Computed values

According to rev-vdW-DF2, the F in-diffusion saddle point for the mixed Ni–Si termination of NiSi(010) (axes b < a < c, the most weakly bound atom of an adsorbed layer of 5.2 F atoms/nm² (3 per cell), with the others left on the surface, between its most stable site on the surface and that up to 2.15 Å deep) (remark: rough, as the saddle is mainly a motion of other atoms; the saddle leads to a state with a displaced host atom) has a lower of the two F vibrational frequencies perpendicular to the path (host atoms fixed) of 149 cm^-1 and a frequency ν of the stiffer of the two F vibrations perpendicular to the diffusion path, host held fixed of 453 cm^-1.
At the rev-vdW-DF2 level, the transition state for diffusion of F into the Mo/Si-terminated tetragonal MoSi2(110) surface (1.9 F atoms/nm², between the most stable surface site and the most stable site 2.15–4.3 Å below the surface) (remark: rough, as the saddle is mainly a motion of other atoms; the saddle leads to a state with a displaced host atom) shows a lower of the two F vibrational frequencies perpendicular to the path (host atoms fixed) of 304 cm^-1 and a frequency ν of the stiffer of the two F vibrations perpendicular to the diffusion path, host held fixed of 374 cm^-1.
According to rev-vdW-DF2, Si-terminated ZrSi2(021) with subsurface interstitial F (c < a < b, 1.6 F nm⁻², lowest-energy position down to 2.58 Å below the surface) has a lowest of three vibrational eigenfrequencies with only the F atom free to move of 175 cm^-1, a frequency ν of the second stiffest of the three localized F modes with the host held fixed of 256 cm^-1 and a highest of the three F normal-mode frequencies in a rigid host of 391 cm^-1.
According to rev-vdW-DF2, atomic F on the Co/Si-terminated CoSi2(110) surface (the most weakly bound atom of an adsorbed layer of 4.9 F atoms/nm² (4 per cell), with the others left on the surface, most stable site) has a lowest of three vibrational eigenfrequencies with only the F atom free to move of 70 cm^-1, a frequency ν of the second stiffest of the three localized F modes with the host held fixed of 125 cm^-1 and a highest of the three F normal-mode frequencies in a rigid host of 568 cm^-1.
At the rev-vdW-DF2 level, subsurface interstitial F under the Nb(110) surface (1.6 F atoms/nm², most stable site up to 2.15 Å deep) shows a lowest of three vibrational eigenfrequencies with only the F atom free to move of 178 cm^-1, a frequency ν of the second stiffest of the three localized F modes with the host held fixed of 202 cm^-1 and a highest of the three F normal-mode frequencies in a rigid host of 578 cm^-1.
At the r2SCAN level, an additional F atom in a-Ti42Si8N50 (in one cell, at the most stable site, with nearby atoms Si 1.69, Ti 2.29, N 2.55 Å away) (remark: a most stable site has a host atom moved to another place, and a lower one may have been missed; a learned potential made the glass) shows a vibration frequency of the softest of the three fluorine modes in a static host of 198 cm^-1, a median of the three fluorine vibration frequencies in the frozen-host approximation of 290 cm^-1 and a highest of the three normal-mode frequencies of fluorine in a rigid host of 519 cm^-1.
According to rev-vdW-DF2, atomic F on the N-terminated ε-TaN(10-11) surface (F coverage 1.2 atoms/nm², lowest-energy site) has a lowest of three vibrational eigenfrequencies with only the F atom free to move of 108 cm^-1, a frequency ν of the second stiffest of the three localized F modes with the host held fixed of 150 cm^-1 and a highest of the three F normal-mode frequencies in a rigid host of 579 cm^-1.
According to rev-vdW-DF2, atomic F on the Pt(111) surface (the most weakly bound atom of an adsorbed layer of 4.2 F atoms/nm² (2 per cell), with the others left on the surface, most stable site) has a lowest of three vibrational eigenfrequencies with only the F atom free to move of 69 cm^-1, a frequency ν of the second stiffest of the three localized F modes with the host held fixed of 89 cm^-1 and a highest of the three F normal-mode frequencies in a rigid host of 501 cm^-1.